Computed values

| Formula | System | Functional | Remark | Result |
|---|---|---|---|---|
| the gas-phase silylation MoBr4 + Si2Cl6 → Mo(SiCl3)Br3 + SiBrCl3 | - | r2SCAN-D4//ωB97X-D3(BJ) | not checked against measurements | reaction enthalpy at 298 K 7.0 kJ/mol |
| gas-phase oxidative addition of GeH₄ to Ru(CO)₃ to form RuH(GeH₃)(CO)₃ | - | PW6B95-D3(BJ)//ωB97X-D3(BJ) | the same calculation in ωB97M-V missed its lab check on transition metals' reaction enthalpies | reaction enthalpy at 298 K -155.0 kJ/mol |
| ligand redistribution MoHCl₄(g) + AlH₃(g) → MoH₂Cl₃(g) + AlH₂Cl(g) | - | r2SCAN-D4//ωB97X-D3(BJ) | not checked against measurements | reaction enthalpy at 298 K -100.9 kJ/mol |
| gas-phase reaction SiHCl(OH)₂ + H₂O → SiH(OH)₃ + HCl | - | ωB97M-V//ωB97X-D3(BJ) | - | reaction enthalpy at 298 K -10.4 kJ/mol; Gibbs energy of reaction at 100 °C and 1 bar -7.7 kJ/mol; Gibbs energy of reaction at 200 °C and 1 bar -7.1 kJ/mol; Gibbs energy of reaction at 300 °C and 1 bar -6.5 kJ/mol; Gibbs energy of reaction at 400 °C and 1 bar -6.1 kJ/mol |
| gas-phase reaction Al(C₂H₅)₃ + CH₃SH → Al(C₂H₅)₂(CH₃S) + C₂H₆ | - | PBE0-D3(BJ)//ωB97X-D3(BJ) | - | reaction enthalpy at 298 K -124.7 kJ/mol |
| gas-phase reaction HfHI₃ + H₂ → HfH₂I₂ + HI | - | PW6B95-D3(BJ)//ωB97X-D3(BJ) | the same calculation in ωB97M-V missed its lab check on transition metals' reaction enthalpies | reaction enthalpy at 298 K 191.1 kJ/mol |
| ligand redistribution In(CH₃)₃(g) + SnCl₄(g) → In(CH₃)₂Cl(g) + Sn(CH₃)Cl₃(g) | - | ωB97M-V//ωB97X-D3(BJ) | not checked against measurements | reaction enthalpy at 298 K -94.7 kJ/mol; Gibbs energy of reaction at 100 °C and 1 bar -97.2 kJ/mol; Gibbs energy of reaction at 200 °C and 1 bar -97.9 kJ/mol; Gibbs energy of reaction at 300 °C and 1 bar -98.6 kJ/mol; Gibbs energy of reaction at 400 °C and 1 bar -99.2 kJ/mol |
| the gas-phase protolysis SiH(CH3)(OCH3)2 + CH3OH → SiH(OCH3)3 + CH4 | - | r2SCAN-D4//ωB97X-D3(BJ) | - | reaction enthalpy at 298 K -117.5 kJ/mol |
| gas-phase reaction RhCl(CO)₂ + PH₃ → Rh(PH₂)(CO)₂ + HCl | - | PBE0-D3(BJ)//ωB97X-D3(BJ) | the same calculation in ωB97M-V missed its lab check on transition metals' reaction enthalpies | reaction enthalpy at 298 K 34.8 kJ/mol |
| the gas-phase protolysis TaH3Cl2 + H2 → TaH4Cl + HCl | - | PW6B95-D3(BJ)//ωB97X-D3(BJ) | the same calculation in ωB97M-V missed its lab check on transition metals' reaction enthalpies | reaction enthalpy at 298 K 199.6 kJ/mol |
| ligand redistribution Pt(CH₃)₂(CO)₂(g) + SiCl(CH₃)₃(g) → Pt(CH₃)Cl(CO)₂(g) + Si(CH₃)₄(g) | - | ωB97M-V//ωB97X-D3(BJ) | not checked against measurements | reaction enthalpy at 298 K 13.3 kJ/mol; Gibbs energy of reaction at 100 °C and 1 bar 18.6 kJ/mol; Gibbs energy of reaction at 200 °C and 1 bar 19.9 kJ/mol; Gibbs energy of reaction at 300 °C and 1 bar 21.1 kJ/mol; Gibbs energy of reaction at 400 °C and 1 bar 22.4 kJ/mol |
| gas-phase oxidative addition of H₂O to CuI to form CuH(OH)I | - | PBE0-D3(BJ)//ωB97X-D3(BJ) | the same calculation in ωB97M-V missed its lab check on transition metals' reaction enthalpies; a species has a lower, rearranged form; a species is a high-lying triplet, not what would really form | reaction enthalpy at 298 K 225.6 kJ/mol |
| protonolysis reaction ScBr₃ + HN(CH₃)₂ → Sc(N(CH₃)₂)Br₂ + HBr in the gas phase | - | PBE0-D3(BJ)//ωB97X-D3(BJ) | the same calculation in ωB97M-V missed its lab check on transition metals' reaction enthalpies | reaction enthalpy at 298 K 77.1 kJ/mol |
| ligand redistribution TaHI₄(g) + BH₃(g) → TaH₂I₃(g) + BH₂I(g) | - | CCSD(T)//ωB97X-D3(BJ) | not checked against measurements | reaction enthalpy at 298 K 63.1 kJ/mol |
| the gas-phase protolysis Nb(OH)F4 + H2O → Nb(OH)2F3 + HF | - | CCSD(T)//ωB97X-D3(BJ) | the same calculation in ωB97M-V missed its lab check on transition metals' reaction enthalpies | reaction enthalpy at 298 K 26.5 kJ/mol |
| gas-phase protolysis Pt(MeCp)(CH3)(OH)2 + H2O → Pt(MeCp)(OH)3 + CH4 | - | ωB97M-V//ωB97X-D3(BJ) | this method missed its lab check on transition metals' reaction enthalpies | reaction enthalpy at 298 K 28.5 kJ/mol; Gibbs energy of reaction at 100 °C and 1 bar 35.7 kJ/mol; Gibbs energy of reaction at 200 °C and 1 bar 37.7 kJ/mol; Gibbs energy of reaction at 300 °C and 1 bar 39.8 kJ/mol; Gibbs energy of reaction at 400 °C and 1 bar 41.9 kJ/mol |
| gas-phase oxidative addition NbHCp2 + NH3 → NbH2(NH2)Cp2 | - | ωB97M-V//ωB97X-D3(BJ) | this method missed its lab check on transition metals' reaction enthalpies | reaction enthalpy at 298 K -28.4 kJ/mol; Gibbs energy of reaction at 100 °C and 1 bar 37.3 kJ/mol; Gibbs energy of reaction at 200 °C and 1 bar 54.8 kJ/mol; Gibbs energy of reaction at 300 °C and 1 bar 72.1 kJ/mol; Gibbs energy of reaction at 400 °C and 1 bar 89.1 kJ/mol |
| gas-phase reaction cyclo[CH2CH2CHCHCHCHCHCH] → cyclo[CCHCH2CHCHCHCHCH] + H2 | - | RPBE//PBE0-D3(BJ) | not checked against measurements; a species has a lower, rearranged form | reaction enthalpy at 298 K 81.0 kJ/mol |
| ligand redistribution BCl₂CH₃(g) + Al(CH₃)₃(g) → BCl(CH₃)₂(g) + Al(CH₃)₂Cl(g) | - | PBE0-D3(BJ)//ωB97X-D3(BJ) | not checked against measurements | reaction enthalpy at 298 K -95.8 kJ/mol |
| the gas-phase ligand exchange Ni(tmeda)Cl2 + AlI3 → Ni(tmeda)ClI + AlClI2 | tmeda: tetramethylethylenediamine | PW6B95-D3(BJ)//ωB97X-D3(BJ) | not checked against measurements | reaction enthalpy at 298 K -25.8 kJ/mol |
| formation of MoI₃ and CH₃I from MoI₄ and CH₃ via gas-phase abstraction | - | CCSD(T)//ωB97X-D3(BJ) | the same calculation in ωB97M-V missed its lab check on transition metals' reaction enthalpies | reaction enthalpy at 298 K -13.2 kJ/mol |
| ligand redistribution SiH₂I₂(g) + In(CH₃)₃(g) → SiHI₂CH₃(g) + InH(CH₃)₂(g) | - | PBE0-D3(BJ)//ωB97X-D3(BJ) | not checked against measurements | reaction enthalpy at 298 K -38.4 kJ/mol |
| the gas-phase oxidative addition Ru(Me-amd)2(CO) + N2H4 → Ru(Me-amd)2(NH2)2(CO) | Me-amd: N,N'-dimethylacetamidinate | PBE0-D3(BJ)//ωB97X-D3(BJ) | the same calculation in ωB97M-V missed its lab check on transition metals' reaction enthalpies; a species has a lower, rearranged form | reaction enthalpy at 298 K 5.8 kJ/mol |
| gas-phase protolysis Ni(CH2CHCH2)Cp + CH3C(O)OH → Ni(CH2CHCH2)(CH3C(O)O) + CpH | - | r2SCAN-D4//ωB97X-D3(BJ) | the same calculation in ωB97M-V missed its lab check on transition metals' reaction enthalpies | reaction enthalpy at 298 K 35.8 kJ/mol |
| the gas-phase ligand exchange RuOF4 + Zn(C2H5)2 → RuO(C2H5)F3 + Zn(C2H5)F | - | r2SCAN-D4//ωB97X-D3(BJ) | not checked against measurements | reaction enthalpy at 298 K -163.4 kJ/mol |
| gas-phase abstraction from Pt(CH₃)₂(CO)₂ by atomic oxygen to form Pt(CH₂)(CH₃)(CO)₂ and OH | - | PW6B95-D3(BJ)//ωB97X-D3(BJ) | the same calculation in ωB97M-V missed its lab check on transition metals' reaction enthalpies | reaction enthalpy at 298 K -21.4 kJ/mol |
| gas-phase reaction Al(CH₃)ClI + HI → AlClI₂ + CH₄ | - | ωB97M-V//ωB97X-D3(BJ) | - | reaction enthalpy at 298 K -125.9 kJ/mol; Gibbs energy of reaction at 100 °C and 1 bar -115.0 kJ/mol; Gibbs energy of reaction at 200 °C and 1 bar -111.9 kJ/mol; Gibbs energy of reaction at 300 °C and 1 bar -108.6 kJ/mol; Gibbs energy of reaction at 400 °C and 1 bar -105.1 kJ/mol |
| gas-phase reaction GeH(OCH₃)₃ + CH₃OH → Ge(OCH₃)₄ + H₂ | - | PW6B95-D3(BJ)//ωB97X-D3(BJ) | - | reaction enthalpy at 298 K -34.9 kJ/mol |
| the gas-phase protolysis W(OH)3Br2 + H2O → W(OH)4Br + HBr | - | PBE0-D3(BJ)//ωB97X-D3(BJ) | the same calculation in ωB97M-V missed its lab check on transition metals' reaction enthalpies; strong spin-orbit coupling is left out | reaction enthalpy at 298 K 19.7 kJ/mol |
| formation of Co(PF₃)₄ and H₂O from CoH(PF₃)₄ and OH via gas-phase abstraction | - | PW6B95-D3(BJ)//ωB97X-D3(BJ) | the same calculation in ωB97M-V missed its lab check on transition metals' reaction enthalpies | reaction enthalpy at 298 K -214.7 kJ/mol |
| InCp + CH₃CH₂OH → In(CH₃CH₂O) + CpH (gas phase) | - | r2SCAN-D4//ωB97X-D3(BJ) | - | reaction enthalpy at 298 K 69.5 kJ/mol |
| gas-phase protolysis SiH(N(CH3)2)3 + HCOOH → Si(N(CH3)2)3(OCHO) + H2 | - | ωB97M-V//ωB97X-D3(BJ) | - | reaction enthalpy at 298 K -108.2 kJ/mol; Gibbs energy of reaction at 100 °C and 1 bar -89.6 kJ/mol; Gibbs energy of reaction at 200 °C and 1 bar -84.8 kJ/mol; Gibbs energy of reaction at 300 °C and 1 bar -80.4 kJ/mol; Gibbs energy of reaction at 400 °C and 1 bar -76.3 kJ/mol |